Simulation summary

zinc-blende CdTe, substitutional Tc on the Cd site (TcCd), net spin 4 μB at charge +1 and 5 μB at charge 0 by HSE06 (remark: the spin is unsure; such values missed their lab check) → accepting-mode phonon energy ħΩ for charge state +1, along the +1/0 configuration coordinate 7 meV, E_rel (q = 0, from the q = +1 geometry) 0.33 eV, Huang–Rhys factor in charge state 0, starting from the geometry of charge state +1 40, accepting-mode phonon energy ħΩ for charge state 0, along the +1/0 configuration coordinate 8 meV, free-to-bound emission linewidth at 0 K (electron capture in charge state +1) 0.13 eV
OH-terminated amorphous HfO2 (6.7 OH nm⁻²), reaction O-Zr(C5H5)(NMe2)2* + H2O → O-Zr(C5H5)(NMe2)(OH)* + HNMe2 (co-reactant's ligand exchange; following O-H* + ZrCp(NMe2)3 → O-Zr(C5H5)(NMe2)2* + HNMe2; the grafted Zr is bonded to one O and one OH of the surface), 1.19 nm² cell by HSE06-D3(BJ)//r²SCAN+rVV10 (remark: one patch of a glass that a learned potential made) → computed band gap of the thin slab before the reaction step (surface states included) 4.00 eV, energy of the slab's highest occupied state with respect to vacuum prior to reaction -5.15 eV, E_LUMO of the slab vs. vacuum (before the step) -1.15 eV, computed E_gap (thin slab, incl. surface states, after reaction, any gas product removed) 4.98 eV, slab HOMO energy vs. vacuum after reaction (any gas-phase product removed) -6.15 eV, E_LUMO − E_vac of the slab after reaction, with any gaseous byproduct removed -1.17 eV
bare Ru(0001), one impact of a neutral 50 eV Ar atom, incident along the normal, on a line that passes 0.77 Å from Ru at the top and 1.30 Å from Ru 2.0 Å below the top, slab at 0 K, at the moment of the greatest force on the projectile by r²SCAN+rVV10 on r²SCAN geometries (remark: not checked against measurements; one trajectory, not a mean) → relative potential energy (reference: substrate at rest, projectile far from the surface) 27.64 eV
beta-Ga2O3 in C2/m, Mg on Ga's site next to interstitial Ga, charge +1, spin 1/2, on the Ga site with 6 O at a mean 2.00 Å, about C1 symmetry, nucleus: Ga with 4 O at 1.82 to 2.21 Å and 1 Ga at 2.48 Å, part of the defect and with the most spin by PBEsol on HSE06 geometries (remark: this charge is never the stable one; the isotropic part lacks core polarization) → A_iso(⁶⁹Ga) 1905 MHz, ⁶⁹Ga anisotropic hyperfine parameter b (A∥ = a + 2b) 53.5 MHz
NiSi2 in Fm-3m, Ti migration by the vacancy mechanism, on Ni's site, paired with a vacancy of Ni, rich limits set by the pure elements or spontaneous vacancies, ignoring other compounds by RPBE on r²SCAN geometries (remark: the same calculation in r2SCAN missed its lab check; an upper bound; diffusion in real samples may be far faster) → activation energy of diffusion with equilibrium vacancies, Ni-rich 3.37 eV, activation energy of diffusion with equilibrium vacancies, Si-rich 2.43 eV
pre-reaction complex of the gas-phase oxidative addition RuCl2(CO)2 + H2O → RuH(OH)Cl2(CO)2, singlet by r²SCAN-D4//ωB97X-D3(BJ) (remark: not checked against measurements) → H(298 K) − ΣH(free reactants, 298 K) -105.3 kJ/mol
amorphous In-Ga-Zn oxide (In:Ga:Zn = 1:1:4), In atom (bonded to 6 O at 2.10 to 2.48 Å), defect-free, quenched sample 6 by r2SCAN (remark: such values missed their lab check, which had only other elements; a learned potential made the glass) → C_Q (e²qQ/h) of ¹¹⁵In 358 MHz, ηQ 0.49
Si(100)-(2×1) with Br-saturated dimers (1 Br on each dimer Si), one impact of a neutral 75 eV Ar atom, incident along the normal, aimed at a point 0.1 Å from the highest Si atom, on a line that passes 0.77 Å from Br 2.1 Å above the top and 0.10 Å from Si at the top, slab at 0 K by r²SCAN molecular dynamics (remark: the total energy wasn't well conserved; one trajectory, not a mean) → largest kinetic energy acquired by a recoiling Si atom of the target 3.75 eV, largest kinetic energy acquired by a recoiling Br atom of the target 32.91 eV
hydroxyl-terminated α-Al2O3(0001) (bridging OH, 15.3 nm⁻²), ordered monolayer of the aminosilane C10H12F5NSi (O-H* + R-SiMe2(NMe2) → O-SiMe2R* + HNMe2, R = pentafluorophenyl), 3.41 molecules per nm², 2 per cell by BEEF-vdW on rev-vdW-DF2 geometries (remark: not checked against measurements; includes a rearrangement of the surface) → monolayer formation energy per molecule from the uncoated substrate and the vapor (negative values favorable) 1.56 eV
the reaction Al(C2H5)2(hfac)* → Al(C2H5)2* + hfac* on Al/Cu-terminated θ-CuAl2(101), hfac: hexafluoroacetylacetonate by harmonic transition-state theory on rev-vdW-DF2 (remark: this method missed its lab check on barriers; the surface itself rearranges; the path may rise further; only an estimate, as no saddle converged) → log10 of the reverse rate constant in s⁻¹ at 300 °C, per site at unit coverages 8.8
elementary step SiBr2I* → SiBr2* + I* on the Si-terminated (210) surface of HfSi (cell with b < c < a) by rev-vdW-DF2 (remark: not checked against measurements) → reaction energy E_rxn, non-interacting separate adsorbates -0.33 eV
freestanding hexagonal BN monolayer with one B atom replaced by Zn and one H atom adsorbed next to it by rev-vdW-DF2 (remark: depends on the cell's size; a lower bound, as the guest's own compounds aren't counted; not checked against measurements) → formation energy in the neutral charge state (B-rich limit, μ_Zn from hcp Zn, μ_H from H2 gas) 4.96 eV, formation energy in the neutral charge state (N-rich limit, μ_Zn from hcp Zn, μ_H from H2 gas) 2.41 eV
aluminum and phosphorus co-doped o-HfO2 (Pbcn), dopant contents 3.12% Al and 3.12% P of cation sites, stress-free, one quasi-random Hf30AlPO64 cell by r²SCAN+rVV10 (remark: not checked against measurements) → pseudocubic lattice parameter, shortest axis 4.876 Å, intermediate pseudocubic lattice parameter 5.146 Å, length of the longest pseudocubic cell edge 5.638 Å
gaseous TePh2⁻, doublet, anion of: diphenyltellurium by ωB97X-D3(BJ) (remark: the ion is at best metastable) → Hirshfeld atomic charge of Te -0.18 e, Hirshfeld charge on each phenyl ligand -0.41 e, unpaired spin population on tellurium from Hirshfeld analysis 0.42, Hirshfeld spin population on each phenyl ligand 0.29
amorphous In-Ga-Zn oxide (In:Ga:Zn = 1:2:1), Ga atom (neighbours O at 1.80, 1.83 and 1.85 Å; H at 1.65 Å; nearest metal Ga at 2.84 Å; 1.65 Å from the defect) at an O vacancy holding one H (charge 0; as H on metal; the missing O was bonded to 2 Ga and 1 Zn; nearest metals Zn at 1.7 Å, Ga at 1.9 Å, Ga at 1.9 Å, Ga at 3.1 Å and Zn at 3.3 Å) by HSE06 on r²SCAN geometries (remark: a learned potential made the glass; it may ionize in a larger cell; this form is never the stable one in HSE06) → site-projected s spin magnetisation (PAW sphere) 0.024 electrons, p-orbital spin population in the atom's PAW sphere 0.037 electrons, d spin density integrated over the atom's PAW sphere 0.008 electrons
CdTe:Na (F-43m, N_Na = 4.5×10²⁰ cm⁻³, 3.12% of Cd sites), periodic array of neutral dopants, at the undoped r2SCAN+rVV10 lattice, no spin-orbit coupling by LAK on r²SCAN geometries (remark: the same calculation in HSE06 missed its lab check) → computed band gap change of the undoped host at the same hole concentration in a jellium background 0.007 eV, increase in the absorption threshold energy on adding the same number of holes to the undoped host in jellium 0.257 eV, conductivity effective mass of the undoped host with an equal hole concentration in jellium 0.622 m_e, unscreened plasmon energy of the undoped host at matched hole density in a homogeneous neutralizing background 1.00 eV
bromellite (BeO), substitutional C on the Be site (CBe), charge -2, C relaxed off the site, like an interstitial beside a vacancy, no free-carrier scattering, 1e20 defects/cm³, averaged over directions by PBEsol (partly with r²SCAN force constants) + T-matrix and Boltzmann transport (remark: the same calculation in r2SCAN missed its lab check on dopants that give free carriers; the defect's scattering is probably a little low) → phonon thermal conductivity at 300 K with mean free paths limited to 20 nm by boundary scattering 36.3 W/(m·K), phonon thermal conductivity at 300 K with mean free paths limited to 100 nm by boundary scattering 65.5 W/(m·K), phonon thermal conductivity at 300 K with mean free paths limited to 1000 nm by boundary scattering 95.5 W/(m·K)
amorphous oxide with a metal composition of In:Ga:Zn = 2:1:3, O atom (neighbours Zn at 1.93 Å (which has 3 O), Zn at 1.99 Å (4 O), Zn at 2.03 Å (4 O), Zn at 2.04 Å (4 O)), defect-free, quenched sample 7, 1 eV broadening, energy scale calibrated to ZnO's measured peak by LAK with a full core hole on r²SCAN geometries (remark: not checked against measurements; a learned potential made the glass) → X-ray absorption cross-section σ at O K-edge peak 1 of 3 1.09 Mb, O K-edge absorption cross section at the 2nd of 3 peaks 0.82 Mb, O K-edge absorption cross section at the 3rd of 3 peaks 0.48 Mb
a-Ga-Zn-O (cation ratio Ga:Zn = 1:2), O atom (neighbours Ga at 1.80 Å (which has 4 O), Zn at 2.02 Å (4 O), Zn at 2.02 Å (5 O)), defect-free, quenched sample 2, 1 eV broadening, energy scale calibrated to ZnO's measured peak by r²SCAN with a full core hole (remark: not checked against measurements; a learned potential made the glass) → X-ray absorption cross-section σ at O K-edge peak 1 of 3 1.37 Mb, O K-edge absorption cross section at the 2nd of 3 peaks 0.93 Mb, O K-edge absorption cross section at the 3rd of 3 peaks 0.44 Mb
ZrN in Fm-3m, dissolved Mg, rich limits set by the pure elements or spontaneous vacancies, ignoring other compounds by PBEsol on r²SCAN geometries (remark: not checked against measurements) → Q_int (equilibrium, Zr-rich, from the most stable site) 9.32 eV, Q_int (equilibrium, N-rich, from the most stable site) 12.30 eV
zinc-blende GaAs in F-43m, cubic, vacancy-Se pair (VGa–SeAs), charge 0, spin 1, about Cs symmetry, nucleus: Se with 3 Ga at 2.47 to 2.48 Å, part of the defect, 3.89 Å from the atom with the most spin by HSE06 (remark: the ground state is unsure; rough, as it's sensitive to the k-mesh; the isotropic part lacks core polarization; in a test radical the isotropic part was over 25% off the all-electron value) → principal ⁷⁷Se hyperfine coupling constant (smallest in magnitude) -1.79 MHz, intermediate-magnitude principal value of the ⁷⁷Se hyperfine tensor -5.32 MHz, principal ⁷⁷Se hyperfine coupling constant (largest in magnitude) -8.31 MHz
Be diffusion along the coincidence interface of Rh(111) with O-terminated α-quartz SiO2(0001), matched at 13:4 surface cells, rotated by 13.9°, SiO2 strained by -1.5% and -1.5% by RPBE (remark: the same calculation in r2SCAN missed its lab check; an idealized interface) → Be interstitial(cy) migration barrier along [-101] 1.27 eV, Be interstitial(cy) migration barrier along [1-21] 1.27 eV
cubic Y2O3, F-Ca pair (FO–CaY), in its lowest form at each charge by DD-r²SCAN (remark: the supercell may bias an open shell's anisotropy; not checked against measurements) → lowest (most negative or least positive) strain derivative of the formation energy among defect orientations, (001) biaxial tension, charge state -1, Fermi level at the valence band maximum -54 meV/%, (dE_f/dε_∥)_max over orientations, (001) biaxial strain, tension positive, q = -1, EF = E_VBM -41 meV/%, lowest slope of formation energy vs. tensile strain among defect orientations, uniaxial stress along [110], charge -1, Fermi level at the valence band maximum -31 meV/%, max. dE_f/dε over orientations (uniaxial stress ∥ [110], tensile ε > 0, q = -1, EF = E_VBM) -9 meV/%
a-In-Ga-O (cation ratio In:Ga = 1:5), Ga atom (bonded to 4 O; 2.62 Å from the defect) at interstitial H (charge -1; as H on metal; nearest metals Ga at 1.6 Å, Ga at 1.9 Å, Ga at 2.6 Å, Ga at 2.9 Å and Ga at 3.0 Å) by r2SCAN (remark: such values missed their lab check; a learned potential made the glass; usually not the lowest form at this charge) → quadrupole interaction constant C_Q of the ⁷¹Ga nucleus -12.5 MHz, ηQ 0.21
nickel segregated at the Cu(111)∥C-terminated 3C-SiC(-1-1-1) coincidence interface, one solute atom per 0.72 nm², matched at 13:9 surface cells, rotated by 13.9°, SiC strained by -1.4% and -1.4% by PBEsol (remark: the same calculation in r2SCAN missed its lab check; an idealized interface, with no sites tried inside the SiC) → Rice-Wang change in work of separation per solute atom, solute on the Cu fracture surface (negative if embrittling) 0.07 eV
extra Au atom in organosilicate glass (SiCOH) with one methyl group to each Si, mean over cells' lowest sites by DD-PBE0 on r²SCAN geometries (remark: not checked against measurements; the glass is a bond-switching model; this method may prefer other sites) → E(+2/+1) - E_VBM 1.61 eV, E(+1/0) - E_VBM 4.89 eV
cubic SrTiO3 (Pm-3m) with H on 4.17% of the O sites (2.1×10²¹ cm⁻³), periodic array of neutral dopants, at the undoped r2SCAN lattice, no spin-orbit coupling by LAK on r²SCAN geometries (remark: not checked against measurements) → electron–dopant coupling strength (RMS matrix element × cell volume, Δk = 0.80 Å⁻¹, 0.09 eV from the CB edge) 4 eV Å³
Cu2O (copper oxide) in Pn-3m, cubic, Na-Cl pair (NaCu–ClO), charge +1 by r2SCAN (remark: such values missed their lab check) → O 1s binding energy shift relative to defect-free bulk in the initial-state approximation (single atom 2.4 Å from the defect centre) -0.55 eV, O 1s binding energy shift relative to defect-free bulk in the initial-state approximation (single atom 2.9 Å from the defect centre) 0.42 eV, O 1s binding energy shift relative to defect-free bulk in the initial-state approximation (single atom 3.2 Å from the defect centre) 0.34 eV
aqueous conversion of [Ce(SO4)(OH)(H2O)7]⁺ (tricapped trigonal prismatic, singlet, ligand bound by 1 sulfuryl O) to [Ce(SO4)(OH)(H2O)6]⁺ (dodecahedral, singlet, ligand bound by 1 sulfuryl O), balanced by liquid water; ligand, in any protonation state: sulfate by ωB97M-V/SMD//B3LYP-D4 with no outer waters (remark: not checked against measurements) → standard free energy change ΔG° at 25 °C -12.2 kJ/mol
rock salt GaN with Li on 12.5% of the cation sites and P on 12.5% of the cation sites, stress-free, one quasi-random Ga36Li6P6N48 cell by LDA (remark: not checked against measurements) → a-axis lattice parameter 4.159 Å
monoclinic ZrO2 in P21/c, Y on Zr's site, net spin 1 μB at charge 0 and 0 μB at charge -1 by DD-r²SCAN (remark: the same atoms are lower as another defect; the carrier changes its orbital on the way; the host also self-traps holes; from an extrapolated curve; such barriers missed their lab check, and real ones can be far lower) → height of the crossing point above the initial-state minimum in the configuration coordinate diagram, hole capture at q = -1 0.02 eV, Marcus barrier height for hole trapping at the defect with charge -1 0.02 eV
initially bare Ge(100), with buckled dimers (p(2×2)), then modified (added HCl: 0.8 per nm²), recoil ejection of H from the surface, kick along the outward normal to the H atom, which has 1 H-Ge bond to the surface and lies 0.52 Å below the highest atom, 1.28 nm² cell at 0 K, one trajectory after a recoil of 3.266 eV by r²SCAN molecular dynamics → peak restoring force on H 2.67 eV/Å, upward shift of the hydrogen atom where the force is largest 0.53 Å, angle between the flight direction and the surface normal as the H comes clear 22 °, lateral KE of the ejected H as it comes clear 0.03 eV, kinetic energy Ek of the slab as the hydrogen atom comes free of the surface 0.02 eV, maximum slab-atom displacement d_max as the H clears the surface 0.03 Å